[HSE06 hybrid DFT] orthorhombic LaHfNbO6 (Pna21): energy of formation = -3.38 eV per atom